Simulation summary

Compound; Theory; Remark; Density ρ [g/cm3]; Young's modulus E [GPa]; Mean coordination of the cations; Average bond distance [angstrom]; ΔEf [eV per atom]
a-La0.92Zr0.08O1.32N0.15; r²SCAN+rVV10; a learned potential made the glass; 6.163; 82.0; 6.13; 2.431; -3.41